DFT results

Crystal, Case, Functional, Remark, Activation barrier (from the start of the path) [eV], "Overall barrier (largest rise from any state to a later one, desorption included) [eV]"
"hydroxylated monoclinic HfO2(001), with 7.6 bridging OH per nm²", "reaction O-H* + Zr(NMe2)4 → O-Zr(NMe2)3* + HNMe2 (first ligand exchange), 1.06 nm² cell", r²SCAN+rVV10, this method missed its lab check on barriers; no saddle was found; the barrier from the intact adsorbed state is unknown, 0.00, 0.59